compound & symmetry & method & result \\
\hline
O'3-NaNiO2 & C2/m & r2SCAN+U & FM stabilisation energy with both spin configurations on a common structure -4.5 meV per magnetic atom; change in E_AFM − EFM per 1% volume expansion -0.21 meV per magnetic atom; excess volume ΔV/V of the FM configuration over the antiparallel configuration -0.07 %; ratio of magnetic moment magnitudes, parallel to antiparallel spin order 0.98 \\
Heusler Co2TaAl & - & r2SCAN meta-GGA & FM stabilisation energy with both spin configurations on a common structure 131.9 meV per magnetic atom; change in E_AFM − EFM per 1% volume expansion -2.21 meV per magnetic atom; excess volume ΔV/V of the FM configuration over the antiparallel configuration -0.64 %; ratio of magnetic moment magnitudes, parallel to antiparallel spin order 0.97 \\
orthorhombic NaCrON & I212121 & r2SCAN+rVV10 & FM stabilisation energy with both spin configurations on a common structure 11.9 meV per magnetic atom; change in E_AFM − EFM per 1% volume expansion -0.50 meV per magnetic atom; excess volume ΔV/V of the FM configuration over the antiparallel configuration -0.19 %; ratio of magnetic moment magnitudes, parallel to antiparallel spin order 1.04 \\
zinc-blende CoO & F-43m & r2SCAN+U & FM stabilisation energy with both spin configurations on a common structure -94.1 meV per magnetic atom; change in E_AFM − EFM per 1% volume expansion 4.30 meV per magnetic atom; excess volume ΔV/V of the FM configuration over the antiparallel configuration 1.87 %; ratio of magnetic moment magnitudes, parallel to antiparallel spin order 1.03 \\
inverse Heusler Fe2RhSi & - & DFT (PBE) & FM stabilisation energy with both spin configurations on a common structure 112.4 meV per magnetic atom; change in E_AFM − EFM per 1% volume expansion 1.36 meV per magnetic atom; excess volume ΔV/V of the FM configuration over the antiparallel configuration 0.41 %; ratio of magnetic moment magnitudes, parallel to antiparallel spin order 1.16 \\
monoclinic Sc2CoGe2 & C2/m & r2SCAN meta-GGA & FM stabilisation energy with both spin configurations on a common structure -7.7 meV per magnetic atom; change in E_AFM − EFM per 1% volume expansion -0.34 meV per magnetic atom; ratio of magnetic moment magnitudes, parallel to antiparallel spin order 1.07; excess volume ΔV/V of the FM configuration over the antiparallel configuration -0.06 % \\
MnNiPtCu & Pmmm & DFT (PBE) & FM stabilisation energy with both spin configurations on a common structure 26.4 meV per magnetic atom; change in E_AFM − EFM per 1% volume expansion -1.00 meV per magnetic atom; excess volume ΔV/V of the FM configuration over the antiparallel configuration -0.18 %; ratio of magnetic moment magnitudes, parallel to antiparallel spin order 1.13 \\
orthorhombic MgTiNi2H6 & Amm2 & r2SCAN meta-GGA & FM stabilisation energy with both spin configurations on a common structure 2.5 meV per magnetic atom; change in E_AFM − EFM per 1% volume expansion -0.02 meV per magnetic atom; ratio of magnetic moment magnitudes, parallel to antiparallel spin order 0.91; excess volume ΔV/V of the FM configuration over the antiparallel configuration -0.01 % \\
LiCrGeO4 & P-4m2 & r2SCAN+U & FM stabilisation energy with both spin configurations on a common structure -40.5 meV per magnetic atom; change in E_AFM − EFM per 1% volume expansion 4.25 meV per magnetic atom; excess volume ΔV/V of the FM configuration over the antiparallel configuration 0.65 %; ratio of magnetic moment magnitudes, parallel to antiparallel spin order 1.02; relative decrease in the AFM stabilization energy for a 1% volume expansion 10.5 %; energy difference EFM − E_AFM at the same geometry 40 meV per magnetic atom \\
rhombohedral NaLiV2Cl6 & R3 & r2SCAN meta-GGA & FM stabilisation energy with both spin configurations on a common structure -15.3 meV per magnetic atom; change in E_AFM − EFM per 1% volume expansion 1.66 meV per magnetic atom; excess volume ΔV/V of the FM configuration over the antiparallel configuration 0.76 %; ratio of magnetic moment magnitudes, parallel to antiparallel spin order 1.01; magnitude of the change in the energy difference between parallel and antiparallel spin configurations on 1% volume expansion 1.66 meV per magnetic atom; magnitude of the volume change needed to make the two magnetic orders degenerate 7.1 % \\
hexagonal CsCoCl3 & P63/mmc & r2SCAN+U & FM stabilisation energy with both spin configurations on a common structure -5.2 meV per magnetic atom; change in E_AFM − EFM per 1% volume expansion 0.46 meV per magnetic atom; ratio of magnetic moment magnitudes, parallel to antiparallel spin order 1.00; excess volume ΔV/V of the FM configuration over the antiparallel configuration 0.30 %; magnitude of the change in the energy difference between parallel and antiparallel spin configurations on 1% volume expansion 0.46 meV per magnetic atom; magnitude of the volume change needed to make the two magnetic orders degenerate 11.0 % \\
tetragonal ThCo2P2 & P4/nmm & r2SCAN meta-GGA & FM stabilisation energy with both spin configurations on a common structure -1.0 meV per magnetic atom; change in E_AFM − EFM per 1% volume expansion -0.03 meV per magnetic atom; ratio of magnetic moment magnitudes, parallel to antiparallel spin order 1.01; excess volume ΔV/V of the FM configuration over the antiparallel configuration 0.00 % \\
rhombohedral NaCoF3 & R-3c & r2SCAN+U & FM stabilisation energy with both spin configurations on a common structure -32.1 meV per magnetic atom; change in E_AFM − EFM per 1% volume expansion 0.62 meV per magnetic atom; excess volume ΔV/V of the FM configuration over the antiparallel configuration 0.21 %; ratio of magnetic moment magnitudes, parallel to antiparallel spin order 1.01 \\
rhombohedral Bi2NiMnO6 & R3 & r2SCAN+U & FM stabilisation energy with both spin configurations on a common structure 20.9 meV per magnetic atom; change in E_AFM − EFM per 1% volume expansion -0.13 meV per magnetic atom; excess volume ΔV/V of the FM configuration over the antiparallel configuration -0.03 %; ratio of magnetic moment magnitudes, parallel to antiparallel spin order 1.02 \\
mcconnellite (CuCrO2) & - & r2SCAN+U & FM stabilisation energy with both spin configurations on a common structure -11.4 meV per magnetic atom; change in E_AFM − EFM per 1% volume expansion 3.62 meV per magnetic atom; excess volume ΔV/V of the FM configuration over the antiparallel configuration 0.77 %; ratio of magnetic moment magnitudes, parallel to antiparallel spin order 1.01; relative decrease in the AFM stabilization energy for a 1% volume expansion 31.8 %; energy difference EFM − E_AFM at the same geometry 11 meV per magnetic atom \\
Cu2FeVO4 & P21/m & r2SCAN+U & FM stabilisation energy with both spin configurations on a common structure -35.9 meV per magnetic atom; change in E_AFM − EFM per 1% volume expansion 3.35 meV per magnetic atom; excess volume ΔV/V of the FM configuration over the antiparallel configuration 0.75 %; ratio of magnetic moment magnitudes, parallel to antiparallel spin order 1.02; relative decrease in the AFM stabilization energy for a 1% volume expansion 9.3 %; energy difference EFM − E_AFM at the same geometry 36 meV per magnetic atom \\
cubic CsFeO2 & Fd-3m & r2SCAN+U & FM stabilisation energy with both spin configurations on a common structure -415.1 meV per magnetic atom; change in E_AFM − EFM per 1% volume expansion 11.93 meV per magnetic atom; excess volume ΔV/V of the FM configuration over the antiparallel configuration 2.72 %; ratio of magnetic moment magnitudes, parallel to antiparallel spin order 1.04 \\
tetragonal Rb2AgNiF5 & P4/mmm & r2SCAN+U & FM stabilisation energy with both spin configurations on a common structure -30.0 meV per magnetic atom; change in E_AFM − EFM per 1% volume expansion 1.05 meV per magnetic atom; excess volume ΔV/V of the FM configuration over the antiparallel configuration 0.19 %; ratio of magnetic moment magnitudes, parallel to antiparallel spin order 1.01; relative decrease in the AFM stabilization energy for a 1% volume expansion 3.5 %; energy difference EFM − E_AFM at the same geometry 30 meV per magnetic atom \\
Sr4Mn3SnO12 & Im-3m & r2SCAN+U & FM stabilisation energy with both spin configurations on a common structure -37.7 meV per magnetic atom; change in E_AFM − EFM per 1% volume expansion 3.21 meV per magnetic atom; excess volume ΔV/V of the FM configuration over the antiparallel configuration 0.37 %; ratio of magnetic moment magnitudes, parallel to antiparallel spin order 1.02; magnitude of the change in the energy difference between parallel and antiparallel spin configurations on 1% volume expansion 3.21 meV per magnetic atom; magnitude of the volume change needed to make the two magnetic orders degenerate 11.7 % \\
NaCl-type MnN & - & DFT (PBE) & FM stabilisation energy with both spin configurations on a common structure -89.8 meV per magnetic atom; change in E_AFM − EFM per 1% volume expansion -4.25 meV per magnetic atom; ratio of magnetic moment magnitudes, parallel to antiparallel spin order 0.95 \\
rhombohedral NaMnCrBr6 & R3 & r2SCAN+U & FM stabilisation energy with both spin configurations on a common structure 16.0 meV per magnetic atom; change in E_AFM − EFM per 1% volume expansion 0.31 meV per magnetic atom; excess volume ΔV/V of the FM configuration over the antiparallel configuration 0.15 %; ratio of magnetic moment magnitudes, parallel to antiparallel spin order 1.01 \\
hexagonal Fe3Sb & P63/mmc & r2SCAN meta-GGA & FM stabilisation energy with both spin configurations on a common structure 51.8 meV per magnetic atom; change in E_AFM − EFM per 1% volume expansion -1.32 meV per magnetic atom; excess volume ΔV/V of the FM configuration over the antiparallel configuration -0.96 %; ratio of magnetic moment magnitudes, parallel to antiparallel spin order 1.00 \\
monoclinic Li2NiFe2O5 & C2/m & r2SCAN+U & FM stabilisation energy with both spin configurations on a common structure -44.0 meV per magnetic atom; change in E_AFM − EFM per 1% volume expansion 1.18 meV per magnetic atom; excess volume ΔV/V of the FM configuration over the antiparallel configuration 0.42 %; ratio of magnetic moment magnitudes, parallel to antiparallel spin order 1.01 \\
orthorhombic YFeCo4 & Cmmm & r2SCAN meta-GGA & FM stabilisation energy with both spin configurations on a common structure 187.5 meV per magnetic atom; change in E_AFM − EFM per 1% volume expansion 1.13 meV per magnetic atom; ratio of magnetic moment magnitudes, parallel to antiparallel spin order 1.11 \\